{"formula": "wurtzite gallium nitride", "sg": "P63mc", "case": "complex formed by Be replacing Ga and Zn replacing Ga (Be(Ga)–Zn(Ga)), charge -1, spin 1/2, about C1 symmetry, nucleus: Ga with 4 N at 1.94 to 1.95 Å, 1.95 Å from the atom with the most spin", "xc": "PBEsol on HSE06 geometries", "⁶⁹Ga quadrupole coupling constant [MHz]": 6.86, "N↑ − N↓ in the atom's Voronoi cell [electrons]": -0.001}